DFT results

| formula | system | method | remark | decadic logarithm of the uptake rate ratio r(W(110))/r(Si₃N₄) at 150 °C | decadic logarithm of the uptake rate ratio r(W(110))/r(Si₃N₄) at 250 °C | decadic logarithm of the uptake rate ratio r(W(110))/r(Si₃N₄) at 350 °C |
|---|---|---|---|---|---|---|
| bare W(110) versus amorphous Si3N4 with 4.3 NH2 and 4.3 NH per nm² | initial uptake of AlCl3 with no inhibitor, precursor at 10 Pa | transition-state theory on r2SCAN+rVV10 (no better than guessing on published processes) | this method missed its lab check on sticking probabilities; first steps on ideal surfaces, not a film's selectivity; one patch of a glass that a learned potential made; the slab has a lower form; this approach missed its lab check on selectivity; uptake on Si3N4 may be too high; uptake on W(110) may be too high | 0.0 | 0.0 | 0.0 |